First-principles data

## C1 Sn1 Ti3 (space group Pm-3m, cubic)
PBEsol results
bulk modulus K: 162 GPa

## CaLa4Zn5 (space group P4/mmm), (101) surface, 10.8 Å film
r2SCAN results
E_surf: 1.06 J m-2

## Fe2 Pd5 Pt2(010) slab (space group C2/m, monoclinic), 7.6 Å film
HISS results
remark: doubtful: the cells may be in different spin or electronic states, so their differences needn't come from the stated change
net magnetization: 1.02 Bohr magnetons per atom

## Ge3 N8 Si2 Sn1 (space group R-3m, rhombohedral), Sb_Si, 1 in 4
HSE06 results
remark: doubtful: it includes the strain energy of another functional's geometry
energy of substitution: 5.06 eV

## Cu2 Ni1 Pd1 (space group R-3m, rhombohedral)
AM05 results
remark: doubtful: it includes the strain energy of another functional's geometry
E_f: 0.02 eV per atom

## Ca5 In1 Si2 (space group Fmmm, orthorhombic), V_In⁰, 32-atom cell, from the pure elements
r2SCAN results
formation enthalpy: 1.57 eV

## Ga2 Ni2 Sr1, (001) surface slab, about 9 Å thick (on the ordered crystal's own axes), with Pt for the outermost Ni
HSE06 results
work function φ: 3.74 eV

## V9 W4 (space group R-3m, rhombohedral), Vac_V⁰ (6-fold site), 52-atom cell, V-rich
optPBE-vdW results
remark: doubtful: it includes the strain energy of another functional's geometry
formation enthalpy: 1.89 eV

## Pd8 Ti1(001) slab (space group I4/mmm, tetragonal), 7.7 Å film
r2SCAN results
E_surf: 1.83 J m-2

## Ba2Sr6Mg (space group Immm)
OFR2 results
remark: doubtful: it includes the strain energy of another functional's geometry
E_f: 0.03 eV per atom

## Ag3 Cu1(101) slab (space group P4/nmm, tetragonal), 8.4 Å film
r2SCAN results
calculated energy gap: 0.00 eV

## In7As6Sb (space group P1), neutral In vacancy (site 6 of 7), 28-atom cell, from the pure elements
AM05 results
remark: doubtful: it includes the strain energy of another functional's geometry
formation enthalpy: 2.68 eV